Simulation summary

* O-site vacancy in the amorphous phase of InGaZnO4, sample-averaged, Fermi level at the conduction band minimum (n-type limit), ½O2 reference: HSE06 (remark: a learned potential made the glass; not checked against measurements) formation energy at the most stable site (charge +2) 2.11 eV, formation energy at the most stable site (charge 0) 2.51 eV